Calculated properties

Zr3Sn2S8 (space group C2/m), electrons / r2SCAN + SOC (remark: The undoped crystal's own electrons and holes change the coefficient by 10 μV/K or more up to 10¹⁸ per cm³ at 600 K and up to 10¹⁹ at 900 K, and the second set's often at heavier doping and lower temperature too. Those values hang on the gap, and on giving electrons and holes the same relaxation time. r2SCAN usually makes a gap too narrow. HSE06 gives these bands a gap of 1.03 eV) / highest power factor over relaxation time (with a coefficient of at least 100 microvolt per K, 300 K) 5.9 ×10¹⁰ W/(m K² s)
VAlO4 (space group C2/m), calculated at 300 K / DFT (r2SCAN) / cubic forces at classical thermal displacements percent of harmonic 12 / four phonon percent of heat carrying phonons scattering 5 / tunnelling percent of conductivity 4
SnCa7N6 (space group Ibam) / DFT (r2SCAN) / rms displacement along one axis at 298 K (Ca) 0.092 Å / rms displacement along one axis at 298 K (Sn) 0.066 Å / rms displacement along one axis at 298 K (N) 0.095 Å
U3NiO10 (space group P-1), calculated at 300 K / r2SCAN+U / frequency below which heat is carried in 100 nm grains (50%) 64 cm-1 / frequency below which heat is carried in 100 nm grains (90%) 289 cm-1